Relaxed structures from a DFT study of an O vacancy near the interface of amorphous Al2O3 on monolayer WSe2

They can include metastable forms and reference structures, such as a clean host or a free molecule. Learned potentials proposed many of the starting structures, and made any amorphous part.

A periodic cell (Al128H16O199Se64W32), relaxed in HSE06+D3(BJ):
439
Lattice="13.1978 11.4296 0 -13.1978 11.4296 0 0 0 19.3007" pbc="T T T"
Se 2.252 3.683 1.623
Se -5.974 6.534 1.617
Se 0.592 6.544 1.637
Se 3.912 6.529 1.587
Se 7.223 6.539 1.605
Se -7.635 9.409 1.592
Se -4.328 9.412 1.618
Se -1.046 9.419 1.627
Se 2.253 9.409 1.596
Se 5.564 9.415 1.589
Se 8.871 9.422 1.618
Se -9.287 12.267 1.611
Se -5.977 12.274 1.618
Se -2.683 12.278 1.649
Se 0.62 12.257 1.646
Se 3.913 12.271 1.612
Se 7.225 12.278 1.629
Se -7.633 15.112 1.621
Se 2.255 15.115 1.622
Se 5.568 15.113 1.63
Se 0.595 17.975 1.626
Se 3.912 17.958 1.595
Se 2.253 20.834 1.606
Se -1.043 20.852 1.631
Se 0.618 0.829 1.651
Se -1.055 3.724 1.699
Se -2.689 6.566 1.672
Se 10.516 12.281 1.663
Se -4.339 15.132 1.652
Se 8.861 15.132 1.668
Se -1.052 15.153 1.685
Se -2.689 18.004 1.661
W -9.282 8.438 3.238
W 3.912 8.441 3.229
W 7.205 8.453 3.246
W -2.696 2.75 3.326
W 0.621 2.743 3.305
W -4.343 5.606 3.309
W -1.045 5.617 3.327
W 2.271 5.591 3.263
W 5.562 5.597 3.259
W -5.993 8.451 3.252
W -2.688 8.472 3.296
W 0.612 8.464 3.266
W -10.923 11.308 3.27
W -7.635 11.312 3.259
W -4.344 11.312 3.281
W -1.031 11.313 3.293
W 2.276 11.307 3.267
W 5.562 11.314 3.262
W 8.855 11.313 3.293
W 12.171 11.314 3.303
W -9.29 14.168 3.275
W -5.987 14.17 3.287
W -2.697 14.179 3.309
W 0.619 14.173 3.297
W 3.906 14.169 3.278
W 7.21 14.171 3.301
W -4.343 17.036 3.293
W -1.041 17.047 3.311
W 2.261 17.023 3.265
W 5.56 17.026 3.269
W -2.69 19.903 3.293
W 0.608 19.88 3.27
Se 0.642 0.829 4.935
Se 2.276 3.701 4.942
Se -6.007 6.567 4.93
Se 0.64 6.562 4.921
Se 3.918 6.55 4.901
Se 7.195 6.564 4.918
Se -7.652 9.399 4.895
Se -4.367 9.401 4.915
Se -1.025 9.415 4.939
Se 2.289 9.389 4.895
Se 5.543 9.395 4.889
Se 8.832 9.394 4.917
Se -9.275 12.26 4.924
Se -5.997 12.261 4.929
Se -2.694 12.259 4.942
Se 0.635 12.26 4.925
Se 3.918 12.261 4.925
Se 7.197 12.257 4.94
Se -7.642 15.128 4.927
Se 2.268 15.131 4.941
Se 5.549 15.127 4.936
Se -2.697 18.004 4.949
Se 0.624 17.978 4.931
Se 3.909 17.976 4.908
Se -1.026 20.837 4.94
Se 2.283 20.814 4.895
Se -1.028 3.699 4.972
Se -2.699 6.58 4.963
Se 10.509 12.257 4.957
Se -4.352 15.129 4.954
Se -1.033 15.131 4.959
Se 8.844 15.129 4.971
H 1.38 7.378 7.03
H 1.791 10.992 7.122
H -11.321 10.881 7.171
H -3.679 6.222 7.424
H -3.611 17.614 7.361
H 1.318 19.857 7.404
H 7.471 8.509 7.709
O -0.846 11.993 7.691
O 12.427 12.045 7.719
H -5.759 8.414 7.828
O 7.003 9.352 7.8
O -3.489 10.257 7.776
O 9.765 10.311 7.763
O 1.428 2.288 7.935
O -6.229 9.26 7.879
O -11.638 10.382 7.928
O 1.511 10.467 7.874
O 1.412 13.609 7.914
O -3.731 16.846 7.916
O 1.256 19.058 7.946
O -3.773 5.43 7.95
O 1.328 7.526 7.985
Al 10.688 11.892 8.037
O 6.9 6.135 8.127
O 4.246 7.486 8.095
Al -2.563 11.81 8.05
O -1.221 17.432 8.134
O 4.199 18.886 8.107
O -6.39 6.089 8.165
O -4.082 12.56 8.234
O 9.135 12.575 8.237
O -1.189 6 8.347
O -6.601 11.792 8.259
O -6.071 14.817 8.32
O 7.075 14.791 8.299
O -1.001 20.461 8.326
O -1.553 3.224 8.365
O -1.047 8.956 8.365
Al -5.164 10.855 8.383
Al 8.087 10.882 8.398
O 6.649 11.848 8.377
O 4.293 13.286 8.394
O -8.865 13.354 8.376
O -1.5 14.665 8.366
Al -0.192 2.217 8.486
O 4.452 4.725 8.509
Al -7.882 8.86 8.542
Al 5.346 8.917 8.476
Al -0.212 13.575 8.457
O 4.352 16.068 8.469
O 4.236 10.255 8.642
Al -0.173 10.549 8.608
Al -0.329 7.368 8.736
Al -7.768 14.711 8.683
Al 5.377 14.657 8.685
Al -0.426 18.799 8.654
Al -0.133 22.025 8.662
Al -2.304 4.736 8.832
Al -5.29 4.941 8.818
O -8.953 10.227 8.756
Al -2.251 16.178 8.803
Al -5.227 16.404 8.803
Al 5.402 6.309 8.884
Al 5.304 17.667 8.924
Al 2.666 18.705 8.947
Al 2.756 7.282 9.015
Al 10.649 9.527 9.047
Al -8.131 11.814 8.994
Al 5.07 11.789 9.018
Al -10.535 13.44 9.049
Al -2.615 9.435 9.061
Al 2.619 13.359 9.066
Al -4.858 13.799 9.119
Al 8.265 13.759 9.112
Al 2.462 10.21 9.438
O -3.832 15.169 9.549
O -3.896 3.71 9.55
Al -10.693 10.213 9.56
O -1.845 11.015 9.652
O 11.414 11.085 9.661
O 2.147 17.222 9.731
O 5.942 8.007 9.812
O 2.359 5.804 9.867
O -7.354 7.9 9.886
O -3.439 8.208 9.895
O -10.452 11.923 9.999
O 2.716 11.857 10.035
Al 3.461 16.005 10.049
O -3.17 19.702 9.988
O 0.721 10.072 10.06
O 8.474 10.437 10.123
O -4.827 10.483 10.118
O 0.754 21.553 10.131
Al 3.689 4.594 10.17
O 2.854 8.57 10.239
O -0.042 13.11 10.222
O -0.012 1.827 10.268
O 2.777 19.91 10.252
O 2.559 3.185 10.409
O 2.45 14.565 10.391
O -0.252 18.611 10.42
O 0.128 7.402 10.477
O 5.354 14.688 10.489
O -7.859 14.839 10.509
O 4.957 5.918 10.639
O 7.767 13.132 10.647
O -5.434 13.175 10.621
O -5.547 16.5 10.642
O 4.74 17.189 10.612
O -5.642 4.995 10.655
O -2.561 5.504 10.661
O -8.055 12.126 10.708
O -2.467 16.947 10.681
O 5.109 11.98 10.759
Al 0.851 17.338 11.005
Al 1.062 5.999 11.109
Al -4.649 8.979 11.139
Al -1.259 12.132 11.141
Al -3.987 4.446 11.247
Al 8.699 8.932 11.166
Al 11.987 12.228 11.19
Al -3.911 15.934 11.237
O 0.131 4.491 11.302
Al -2.524 7.248 11.295
O 0.057 15.795 11.289
Al -2.142 18.762 11.291
Al -0.035 9.199 11.395
Al -4.634 11.722 11.443
Al 1.054 2.824 11.481
Al 5.795 7.655 11.487
Al 8.583 11.695 11.453
Al 6.153 13.211 11.498
Al -7.01 13.281 11.53
Al 0.905 14.13 11.511
Al 5.945 16.127 11.524
Al -7.49 7.797 11.58
Al -9.622 12.093 11.645
Al -7.115 16.205 11.569
O -1.754 8.845 11.705
Al 3.522 11.95 11.676
O 10.253 12.349 11.685
O -2.958 12.359 11.66
Al 0.02 21.285 11.709
O -4.143 7.455 11.979
O 7.029 8.835 12.002
O -6.304 9.001 12.016
Al 2.691 19.416 11.992
O -1.561 20.51 11.979
Al 2.897 8.347 12.055
O -3.845 18.929 12.06
O -2.762 3.49 12.164
Al -1.458 4.724 12.158
O -2.762 14.903 12.16
Al -1.475 16.142 12.185
O -9.595 10.485 12.342
O -0.6 10.82 12.259
O 2.028 17.721 12.319
O 2.156 6.423 12.427
O 3.535 10.273 12.384
O -4.114 10.1 12.494
O 9.053 10.097 12.548
O 7.072 11.825 12.545
O -6.113 11.904 12.548
O 1.832 12.457 12.511
O -11.328 12.638 12.468
O -6.809 6.385 12.571
O 6.523 6.355 12.623
O 1.253 8.855 12.574
O -0.646 13.267 12.635
O 6.568 14.686 12.62
O -6.55 14.753 12.621
O 1.274 20.312 12.587
O -0.718 1.82 12.696
O -1.54 6.471 12.66
O -8.885 7.759 12.655
O 4.472 7.79 12.658
O -1.371 17.904 12.713
O 4.277 13.283 12.786
O -8.849 13.396 12.777
O 1.862 3.598 13.043
O 4.558 4.809 13.007
O 1.807 14.911 13.034
O 4.49 16.174 13.012
O -4.508 5.096 13.09
Al -5.148 6.733 13.128
Al -2.357 10.02 13.067
O -4.407 16.571 13.103
Al -4.997 18.234 13.108
Al -2.601 13.365 13.222
Al 10.593 13.367 13.224
Al 10.675 9.909 13.281
Al 0.364 0.588 13.453
Al 0.296 11.934 13.471
Al -5.845 9.683 13.613
Al 7.366 9.651 13.593
Al 2.703 5.204 13.684
Al 2.645 16.517 13.657
O -0.957 4.286 13.81
Al 5.107 6.469 13.812
O 8.723 13.629 13.765
O -4.446 13.662 13.787
Al 7.903 15.175 13.834
O -0.995 15.686 13.83
Al 5.009 17.849 13.788
Al 2.734 13.371 13.865
Al -10.397 13.46 13.865
Al 5.177 14.599 13.88
Al -7.96 14.68 13.889
Al -5.212 15.235 13.86
Al -9.256 10.388 14.014
Al 3.935 10.326 14.08
O -2.38 11.524 14.053
O 10.845 11.464 14.086
Al 7.507 12.421 14.122
Al -5.667 12.465 14.133
Al -1.393 7.091 14.281
O -5.339 8.032 14.315
Al 1.163 9.004 14.299
Al 0.487 14.99 14.347
Al -1.35 18.51 14.343
Al 1.2 20.475 14.321
Al 0.543 3.643 14.352
O 7.938 8.041 14.354
O -2.214 8.711 14.368
O -2.27 20.064 14.518
O -7.617 9.982 14.561
O 5.587 9.953 14.572
O 0.492 10.579 14.709
O 0.501 22.051 14.696
O 0.993 1.944 14.809
O 3.643 6.232 14.814
O -10.301 9.145 14.835
O 2.868 9.079 14.835
O -5.267 10.899 14.78
O 7.932 10.872 14.791
O -9.853 11.922 14.804
O 3.325 11.857 14.819
O 0.954 13.31 14.828
O 6.535 15.741 14.813
O -6.608 15.776 14.83
O 3.543 17.623 14.78
O 3.709 3.25 14.935
O 0.203 7.672 14.947
O 6.142 13.236 14.899
O -7.032 13.277 14.908
O 3.654 14.618 14.923
O -2.214 2.327 14.982
O 1.441 5.026 14.995
O -2.196 13.753 14.99
O 1.386 16.392 14.955
O 0.236 19.146 14.979
Al -1.963 4.074 15.302
Al -1.968 15.493 15.332
O -7.361 6.927 15.411
O -2.078 5.958 15.459
O 5.903 6.973 15.464
O -2.061 17.375 15.506
Al -2.543 12.094 15.732
Al 10.665 12.097 15.75
O -3.751 4.198 15.915
O -3.754 15.619 15.928
Al -5.627 7.652 16.057
Al 7.61 7.65 16.095
Al -2.621 8.966 16.108
O -0.339 3.662 16.202
O -0.353 15.061 16.226
Al 4.448 6.463 16.339
Al -7.415 10.192 16.331
Al 5.791 10.165 16.347
Al 4.381 17.871 16.299
Al -2.607 20.377 16.253
O -4.221 12.645 16.402
O 8.979 12.645 16.404
O -3.78 7.721 16.485
O -3.262 10.492 16.534
Al 0.213 10.606 16.533
Al -4.948 10.935 16.526
Al 8.252 10.93 16.539
O -0.934 11.975 16.542
O 12.281 12.008 16.541
Al -6.533 16.149 16.535
Al 6.627 16.153 16.507
Al 0.236 22.072 16.541
Al 0.32 1.915 16.616
Al -3.53 5.947 16.643
Al -10.129 9.016 16.631
Al 3.042 8.974 16.645
O 9.944 10.497 16.58
Al -9.95 11.992 16.569
Al 3.234 11.956 16.586
Al 0.299 13.307 16.632
O -3.762 19.14 16.624
Al 3.669 3.524 16.689
Al 0.933 4.887 16.677
Al -7.089 13.224 16.676
Al 6.1 13.212 16.671
Al 3.644 14.922 16.676
Al 0.918 16.296 16.656
Al -3.511 17.362 16.697
O -5.421 5.996 16.83
Al 0.193 7.844 16.764
O -6.022 9.236 16.773
O 7.2 9.239 16.802
Al 0.241 19.3 16.795
O -1.035 9.104 16.883
O -9.096 10.437 16.928
O 4.092 10.396 16.918
O 4.855 16.242 16.946
O -5.39 17.416 16.875
O 4.896 4.826 16.977
O 1.357 9.203 16.993
O -11.651 11.999 17.032
O 1.535 11.964 17.047
Al -4.204 14.262 17.008
Al 8.99 14.274 16.992
O -0.998 20.553 16.953
O 1.387 20.675 16.993
O -6.585 11.607 17.051
O 6.606 11.599 17.055
O -8.839 13.336 17.124
O 4.346 13.311 17.119
O -6.016 14.555 17.236
O 7.167 14.559 17.209
O 2.079 3.712 17.306
O 3.758 7.62 17.343
O 2.065 15.132 17.301
O 3.748 19.06 17.305
O 0.436 17.743 17.441
O 0.402 6.313 17.462
O -2.721 5.515 18.142
O -2.958 2.887 18.213
H -1.82 5.839 18.219
O -2.949 14.286 18.222
O -2.681 16.888 18.172
H -1.782 17.218 18.244
H -1.344 2.415 18.346
O -0.352 2.238 18.371
H -2.786 3.843 18.387
O -0.367 13.626 18.384
H -1.36 13.804 18.352
H -2.764 15.239 18.402
H 0.048 2.924 18.916
H 0.03 14.323 18.917
